Calculated properties

Formula & Symmetry & Case & Functional & Remark & Result \\
\hline
InAl3As4 & P-43m & Ru on Al's site, an ordered alloy & r2SCAN with HSE06 band edges & - & highest stable charge 1 e \\
hexagonal La2O3 & P-3m1 & Si on La's site next to interstitial H, charge +2 & r2SCAN & such values missed their lab check & initial-state O 1s binding-energy shift from the perfect crystal (one atom 1.4 Å from the defect's centre) 0.80 eV; initial-state O 1s binding-energy shift from the perfect crystal (one atom 1.5 Å from the defect's centre) 0.78 eV; initial-state O 1s binding-energy shift from the perfect crystal (one atom 2.2 Å from the defect's centre) 1.61 eV; initial-state O 1s binding-energy shift from the perfect crystal (one atom 2.5 Å from the defect's centre) 0.76 eV; initial-state O 1s binding-energy shift from the perfect crystal (one atom 2.7 Å from the defect's centre) 0.95 eV; initial-state O 1s binding-energy shift from the perfect crystal (one atom 3.5 Å from the defect's centre) -0.17 eV \\
α-TeO2 & P41212 & Rh on Te's site, in the growth that favours it most, with chemical potentials relative to the elements of -0.32 eV for Rh and -0.61 eV for Te & r2SCAN with HSE06 band edges & an unsure finite-size correction; not checked against measurements & formation energy with Fermi level at valence band top (charge -5) 16.54 eV \\
bixbyite dysprosium sesquioxide & - & Pb atom occupying a Dy lattice site, lattice site of multiplicity 8 and Wyckoff letter a, bonded to 6 O, bond lengths averaging 2.28 Å & G₀W₀@r2SCAN + r2SCAN relaxation energies & spin-orbit coupling matters here, and is left out; the host's gap may be too narrow; not converged with the cell's size; not checked against measurements; 4f levels left out & transition level above valence band (+1/-1) 2.59 eV \\
hydroxylated monoclinic HfO2(001), with 7.6 bridging OH per nm² & - & surface Hf atom (bonded to 6 O, and to Cl of the adsorbate; 1.1 Å below the adsorbate-free surface's top heavy atom) beside the adsorbed product of the step O-H* + Si2Cl6 → O-Si(SiCl3)Cl2* + HCl (SiCl3 = trichlorosilyl), coverage 0.95 per nm² & PBEsol ΔSCF on r2SCAN+rVV10 geometries & its lab check passed, but had no case like this; its calibration, in a metal, may not carry over; the product may have lower forms; less sure for a transition metal in a compound & core-level Hf 4f7/2 binding energy (from the vacuum level of the adsorbate-free surface, calibrated to one measured line) 20.90 eV \\
(101)-oriented alpha-cristobalite SiO$_{2}$ with a silanol number of 4.9 OH/nm2 (all single silanols) & - & reaction O-WF5* + MeOH → O-WF4(OMe)* + HF (co-reactant's ligand exchange; following O-H* + WF6 → O-WF5* + HF; the grafted W is bonded to one O of the surface), calculated in a cell of 1.63 square nanometers & r2SCAN+rVV10 & charges from the smooth valence density & Bader charge of the reacting W atom at the transition state 3.33 e; Bader charge of the reacting F atom at the transition state -0.72 e \\
the reaction CH3CH2OH* → CH3CH2O* + H* on Ir(111) precovered with 3.1 acac per nm² & - & 1.61 nm² cell, acac: acetylacetonate & optB88-vdW//rev-vdW-DF2 & the same calculation in rev-vdW-DF2 missed its lab check on clean surfaces' barriers; the layer has a lower arrangement that the search missed; the layer rearranges into a lower form than its reference; the search may have missed a lower arrangement of the layer & activation barrier from the adsorbed reactant 0.80 eV \\
a free-standing (100) film of 6 cation layers cut from polar orthorhombic (Pca21) Hf0.5Zr0.5O2 & - & polar axis c, Hf and Zr in alternate planes, 1×2 cell, bare, doped with 1 Ba for Hf and 1 O vacancy per 51 Å² cell, dopants in the second cation layer at the face with the lower vacuum level before doping & r2SCAN on r2SCAN+rVV10 geometries & the same calculation in r2SCAN+rVV10 missed its lab check; includes a lasting rearrangement of the host & segregation energy from the film's middle (negative if favorable) -0.675 eV per Ba \\
Mn at the coincidence interface of Mo(110) with N-terminated WC-type TaN(0001) & - & substituting on the most open Mo site, one solute atom per 1.05 nm², matched at 15:14 surface cells, rotated by 0.4°, TaN strained by 1.4% and -0.7% & r2SCAN & not checked against measurements; an idealized interface, with no sites tried inside the TaN & segregation energy from a substitutional site in bulk Mo (negative if bound) -0.02 eV \\
the reaction RuF5* + Al* → RuF4* + AlF* on Al-terminated RuAl(100) precovered with 14.9 Al per nm² & - & 1.07 nm² cell & rev-vdW-DF2 & this method missed its lab check on clean surfaces' barriers; the surface itself rearranges; it may split as it lands; the layer is metastable; the barrier may be too low, as DFT didn't follow the whole path; further bonds break past the saddle & activation barrier from the separately adsorbed reactants 0.40 eV \\
cubic gallium(III) antimonide & F$\bar{4}$3m & struck Sb lattice atom, single 15.7 eV recoil along [0.17 -1 0.01] in a 144-atom cell at 0 K, 4-fold Ga coordination, launched 48° from the vector to a bonded neighbour, initial line of flight passing 1.8 Å from the Ga atom 4.8 Å ahead & PBEsol on r2SCAN geometries & not checked against measurements & energy stored in the relaxed damage 1.23 eV \\
the reaction Ru(Me-amd)2(CO)2* → Ru(Me-amd)2(CO)* + CO* on Ru(0001) precovered with 3.8 NH per nm² & - & 1.59 nm² cell, Me-amd: N,N'-dimethylacetamidinate & optB88-vdW//rev-vdW-DF2 & the same calculation in rev-vdW-DF2 missed its lab check on clean surfaces' barriers & activation barrier from the adsorbed reactant 0.33 eV; energy of the transition state relative to the gas-phase reactant -3.29 eV \\
trigonal divanadium nitride & P$\bar{3}$1m & Fe diffusion via vacancies, on the V sublattice, in a pair with one V vacancy & r2SCAN & - & Bader charge of Fe (at the transition state) 0.22 e; magnetic moment of Fe (at the transition state) 2.06 μB; relaxation volume (at the transition state) -1.3 Å³; shortest Fe-N distance (at the transition state) 1.94 Å; shortest Fe-V distance (at the transition state) 2.29 Å \\
5-coordinated surface site of FeF$_{3}$ (01$\bar{1}$2) & - & top Fe atom (originally bonded to 5 F) carrying 2 hfac (the surface has 2 F fewer), simulation cell with a 1.33 nm² cross-section parallel to the surface & r2SCAN+rVV10 & a state may be metastable; crowded by its periodic images & Bader charge of the Fe atom 2.05 e; total Bader charge of the ligands -1.13 e; outward displacement of the Fe atom 1.22 Å; length of the Fe atom's shortest bond to the surface 1.91 Å; number of the Fe atom's remaining bonds to the surface 4 \\
slab of Ge(111) whose top-layer atoms are each capped with one H & - & etch step (*Ge)GeH2(OH) → *GeH + GeH(OH)(g) (GeH(OH) leaving), computational cell spanning 1.25 nm² in the surface plane & HSE06-D3(BJ)//r2SCAN+rVV10 with a ωB97M-V cluster correction & r2SCAN+rVV10 missed its lab check on desorption & reaction energy (to the separated products) 1.52 eV \\
a 2-atom Nb cluster on bare InP(110) & - & lowest form found, including any reaction with the surface & r2SCAN+rVV10 & an atom lies within the surface; the lowest form lies wholly beneath the top layer; it reacts with the surface, and a lower structure may well be missing & shortest Nb-Nb distance within the cluster 3.00 Å; shortest distance to a surface P atom 2.40 Å; net Bader charge on the cluster 2.35 e; net Hirshfeld spin moment on the cluster 0.0 μB; adhesion energy against the free cluster frozen in this shape (positive if bound) 10.32 eV \\
non-crystalline In-Ga oxide of metal composition In:Ga = 1:2 & - & Ga atom (neighbours O at 1.79, 1.89 and 1.90 Å; H at 1.53 Å; nearest metal Ga at 3.06 Å; 1.53 Å from the defect) at interstitial H (charge -1; as H on metal; nearest metals Ga at 1.5 Å, Ga at 1.9 Å, Ga at 2.8 Å, In at 3.0 Å and Ga at 3.1 Å) & r2SCAN & not checked against measurements; a learned potential made the glass; usually not the lowest form at this charge; without the cell's charged background, about 0.2 eV higher per unit of positive charge; with the core hole its sign may differ & initial-state Ga 1s binding-energy shift (relative to its element's mean in the defect-free film) 0.24 eV; initial-state Ga 1s binding-energy shift (relative to the same atom without the defect) 0.10 eV \\
4H-carborundum & P6$_{3}$mc & pair made of a Mg atom occupying a Si lattice site and a Ti atom occupying a Si lattice site, Si(h) and Si(k) sites, total magnetization 3 μ_B (q = +1) and 2 μ_B (q = 0) & HSE06 & the spin is unsure; the pair isn't bound at some charges; such values missed their lab check & relaxation energy (charge +1, from the geometry of charge 0) 0.29 eV; Huang Rhys factor (charge +1, from the geometry of charge 0) 4.5; effective phonon energy (charge +1, along the +1/0 configuration coordinate) 53 meV; relaxation energy (charge 0, from the geometry of charge +1) 0.28 eV; Huang Rhys factor (charge 0, from the geometry of charge +1) 4.1; effective phonon energy (charge 0, along the +1/0 configuration coordinate) 55 meV \\
hydroxylated α-Al2O3(0001), with 15.3 bridging OH per nm² & - & reaction O-H* + SiF4 → O-SiF3* + HF (first ligand exchange), 1.37 nm² cell & HSE06-D3(BJ)//r2SCAN+rVV10 & - & calculated gap of the thin slab with its surface states (before the step) 5.65 eV; highest occupied level of the slab (before the step, relative to vacuum) -6.32 eV; lowest unoccupied level of the slab (before the step, relative to vacuum) -0.67 eV; calculated gap of the thin slab with its surface states (after the step, with any gaseous product gone) 6.09 eV; highest occupied level of the slab (after the step, with any gaseous product gone, relative to vacuum) -7.03 eV; lowest unoccupied level of the slab (after the step, with any gaseous product gone, relative to vacuum) -0.94 eV \\
MgO & Fm-3m & Pt on Mg's site, charge -1, spin 1/2, about D4h symmetry, nucleus: Mg with 6 O at 1.99 to 2.12 Å, 4.23 Å from the atom with the most spin, mean of 4 alike & PBEsol on HSE06 geometries & the isotropic part lacks core polarization & isotropic ²⁵Mg hyperfine coupling a -5.41 MHz; axial ²⁵Mg hyperfine coupling b (A∥ = a + 2b) -0.39 MHz \\
diffusion of the interstitial H along the coincidence interface of C54 TiSi2(001) with Ru(0001) & - & matched at 1:3 surface cells, rotated by 29.9°, Ru strained by 2% and 1.4%, with a the shortest axis and c the longest & RPBE & the same calculation in r2SCAN missed its lab check; an idealized interface; the defect probably lies lower away from the interface & migration barrier (along [110]) 0.37 eV; migration barrier (in the plane, perpendicular to [110]) 0.37 eV; migration barrier in the easiest direction minus the bulk's -0.02 eV; migration barrier in the easiest direction minus the bulk's, plus the segregation energy -0.13 eV \\
fluorinated wurtzite ZnO(10-10), with 11.9 F per nm² & - & surface Zn atom (bonded to 3 O, and to Cl of the adsorbate; 2.6 Å below the adsorbate-free surface's top heavy atom) beside reacted TiCl4 (split into Cl3Ti (on F, O and Zn) and Cl (on Zn)), coverage 0.75 per nm² & PBEsol ΔSCF on r2SCAN+rVV10 geometries & its lab check passed, but had no case like this; the surface is metastable, as it has a lower form; its calibration, in a metal, may not carry over; other products may be lower & core-level Zn 2p3/2 binding energy (from the vacuum level of the adsorbate-free surface, calibrated to one measured line) 1027.91 eV \\
non-crystalline Ga-Zn oxide of metal composition Ga:Zn = 1:1 & - & Ga atom (bonded to 5 O; to 6 O without the defect; 3.50 Å from the defect) at interstitial H (charge -1; as a hydroxyl; nearest metals Zn at 2.2 Å, Zn at 2.5 Å, Ga at 2.7 Å, Ga at 2.8 Å and Ga at 3.0 Å) & HSE06 on r2SCAN geometries & such values missed their lab check; a learned potential made the glass; metals trap two of the electrons & quadrupole coupling C_Q of ⁷¹Ga 15.3 MHz \\
c-diindium trioxide & - & pair made of a Mg atom occupying an In lattice site and a Zr atom occupying an In lattice site, charge +1, spin 1/2, on the In site with 6 O at a mean 2.18 Å and the In site with 6 O at a mean 2.19 Å, about C1 symmetry, nucleus: O with 1 Mg at 2.19 Å and 2 In at 2.19 to 2.29 Å, with the most spin & r2SCAN on HSE06 geometries & in a test radical the isotropic part was over 25% off the all-electron value & isotropic ¹⁷O hyperfine coupling a -80.6 MHz; axial ¹⁷O hyperfine coupling b (A∥ = a + 2b) -100 MHz \\